Computed values

* Sn4LaCsS10 in P-1, no. 2: r²SCAN+rVV10 formation energy -0.92 eV/atom
* Ga2N in P21, no spin: r²SCAN formation energy -0.41 eV/atom
* SiB2O5 in Cmc21: r²SCAN density 3.23 g/cm³, energy above competing phases 172 meV/atom, cohesive energy 6.46 eV/atom
* ordered MoTe1.5Se0.5 in P3m1, no. 156: r²SCAN+rVV10 bulk modulus 42 GPa
* AlCu5La12Si3Se12S16 in P1, no. 1: rev-vdW-DF2 magnetic moment 0.00 μB/atom
* ZnCo4S5 in I-4m2: r²SCAN largest atomic moment 2.21 μB, magnetisation 0.00 T, lead of parallel spins over the best other order -193 meV per magnetic atom
* Mn3RhN in Amm2: r²SCAN density 7.65 g/cm³, energy above competing phases 188 meV/atom, cohesive energy 4.31 eV/atom, states at Fermi level 0.48 per eV per atom
* SnCo6La12 in Im-3, no. 204: r²SCAN volume 27.9 Å³/atom
* CrBi2S4 in C2/m, no. 12: r²SCAN+rVV10 formation energy -0.57 eV/atom
* CsCoFeO4 in Pna21: HSE06 largest atomic moment 3.61 μB, magnetisation 0.00 T
* V3Mg2S5 in C2/m, no. 12: r²SCAN computed band gap 1.68 eV
* Rh3NiCo2Li2 in P-6m2, no. 187: GGA-PBEsol bulk modulus 156 GPa